| Compound | Symmetry | Case | Method | Remark | Result | expt. |
|---|---|---|---|---|---|---|
| CdZnO2 | P3m1 | at 10 GPa | PBEsol | - | lattice constant a 3.263 Å; lattice constant c 5.586 Å; density 6.764 g/cm³; mean distance to the nearest neighbour 1.971 Å; shortest distance from Zn to its first shell of neighbours 1.894 Å; longest distance from Zn to its first shell of neighbours 1.970 Å | - |
| PbSi₇ (lead silicide) | R3m, No. 160 | - | PBEsol | - | density of states within about 0.2 eV of the Fermi level 0.150 states/eV per atom | - |
| CHfMoN | P3m1, No. 156 | -1% equibiaxial strain in (0001) | PBE | - | calculated band gap 0.00 eV | - |
| CdHgZn₂S₄ (cadmium mercury zinc sulfide) | P3m1, No. 156 | - | PBE | - | hole mass (harmonic mean over directions) 0.337 m_e | - |
| SC16 AsGa | - | - | PET-OMat-S+D3(BJ) (machine-learned potential) | - | bulk modulus 64 GPa | AsGa (F-43m): bulk modulus 75.5 GPa (300 K, adiabatic) |
| B₂NP | P3m1, No. 156 | -1% uniaxial strain parallel to [11̄00] | LDA | without LO-TO splitting | top optical phonon 997 cm-1 | - |
| CoV2 | Fm-3m | - | PBEsol | - | volume 13.8 Å³/atom | - |
| CdH₄MgO₄ | - | two-dimensional structure, in-plane εxx = εyy = +4% | HSE06@PBE | - | calculated band gap 4.24 eV | - |
| Lu4AlNbO10 | Cc | -3.6% biaxial strain in the (100) plane, other dimensions held | PBE | - | energy relative to the unstrained cell 13.84 meV/atom; mean in-plane stress, positive in tension -1.683 GPa | - |
| Rb2BrI | P4/mmm | - | LDA | - | shear modulus (Hill average) 12.93 GPa; Young's modulus (Hill average) 32.83 GPa; elastic constant C11 46.55 GPa; elastic constant C12 12.43 GPa; elastic constant C13 12.71 GPa | - |
| WMo₆CrN₈ (tungsten molybdenum chromium nitride) | Pm, No. 6 | +2% equibiaxial strain in (001) | PBE | - | density of states within about 0.4 eV of the Fermi level 0.480 states/eV per atom | - |
| intermetallic In₂AgZn | Fm3̄m, No. 225 | - | r2SCAN | - | density of states within about 0.2 eV of the Fermi level 0.390 states/eV per atom; mean Fermi velocity 14.45 10⁵ m/s; elastic constant C11 44.13 GPa; elastic constant C12 61.71 GPa; elastic constant C44 -1.96 GPa | - |